Simulation summary

At the r2SCAN+rVV10 level, GaLiY [#12] shows a formation enthalpy of -0.45 eV atom⁻¹.
According to vdW-DF2, Sc2Rh6B [Fm-3m] (remark: doubtful: it includes the strain energy of another functional's geometry) has a formation enthalpy of -0.70 eV atom⁻¹.
According to PBEsol, Au2ZnSiSeTe3 [P1] has a formation enthalpy of -0.05 eV atom⁻¹.
At the PET-OMat-S (machine-learned potential) level, BGa2In3Sb6 [#156] shows a formation enthalpy of 0.10 eV atom⁻¹.
According to HSE06, AlF6Ga2 [#12] (remark: doubtful: it includes the strain energy of another functional's geometry) has a formation enthalpy of -2.69 eV atom⁻¹.
According to r2SCAN, Mn2Ni5Pt3 [#123] (remark: doubtful: it includes the strain energy of another functional's geometry) has a formation enthalpy of -0.16 eV atom⁻¹.
At the LDA level, NiPd2Sc [#123] (FM) (remark: doubtful: it includes the strain energy of another functional's geometry) shows a formation enthalpy of -0.71 eV atom⁻¹.
At the r2SCAN level, AuCu5Sn6 [P-3m1] shows a formation enthalpy of -0.02 eV atom⁻¹.
At the r2SCAN level, Bi2Hf6Sn [#189] shows a formation enthalpy of -0.20 eV atom⁻¹.
At the r2SCAN+rVV10 level, HfReSe3Te [#156] (remark: doubtful) shows a formation enthalpy of -0.69 eV atom⁻¹.
According to vdW-DF3-opt2, S3TeTi2 [#156] has a formation enthalpy of -1.31 eV atom⁻¹.
According to PET-OMAD-S (machine-learned potential), BaPt2Sn6Sr [#38] has a formation enthalpy of -0.68 eV atom⁻¹.
According to PBEsol, Cu5O4PTe [#129] has a formation enthalpy of -0.81 eV atom⁻¹.
According to r2SCAN, HfMgTe2 [#194] has a formation enthalpy of -0.77 eV atom⁻¹.
At the PBEsol level, C4SiTa2Ti [#156] shows a formation enthalpy of -0.03 eV atom⁻¹.
At the SevenNet-l3i5+D3(BJ) (machine-learned potential) level, InMg2N4Sb [#31] shows a formation enthalpy of -0.42 eV atom⁻¹.
At the OFR2 level, V4Zn4Co [I4/mmm] (remark: doubtful: it includes the strain energy of another functional's geometry) shows a formation enthalpy of -0.02 eV atom⁻¹.
At the RPA@r2SCAN level, MoN2Ti [#166] shows a formation enthalpy of -0.97 eV atom⁻¹.
At the PBEsol level, Co8NbTiW2 [#156] shows a formation enthalpy of -0.15 eV atom⁻¹.
According to PBEsol, Al2Pd5Y [#139] has a formation enthalpy of -0.95 eV atom⁻¹.
At the PBEsol level, As3Mo2P5W2 [#8] shows a formation enthalpy of -0.39 eV atom⁻¹.
According to optPBE-vdW, Ga2In2NSb3 [#166] has a formation enthalpy of 0.22 eV atom⁻¹.
At the r2SCAN+SOC level, Mo3V2 [#166] (remark: doubtful: it includes the strain energy of another functional's geometry) shows a formation enthalpy of -0.14 eV atom⁻¹.
According to MACE-MPA-0 (machine-learned potential), Al7As2P2Sb3 [#160] has a formation enthalpy of -0.33 eV atom⁻¹.